Simulation summary

Within r²SCAN, orthorhombic Lu2TiO5 [Cmcm, no. 63] is found to have a zz component of the Lu electric-field-gradient tensor in its principal axis system of 15.7 ×10²¹ V/m², a Lu-site field-gradient asymmetry parameter of 0.09, an absolute value of eQV_zz/h at the lutetium nucleus of 1325 MHz, a frequency of the uppermost Lu NQR line of 284 MHz, a zz component of the Ti electric-field-gradient tensor in its principal axis system of 5.84 ×10²¹ V/m² and a Ti-site field-gradient asymmetry parameter of 0.40.

monoclinic La3SnO [C2/m, no. 12] was studied in r2SCAN+rVV10, where its average interband dielectric loss factor ε″ over the 800–2500 nm band equals 25.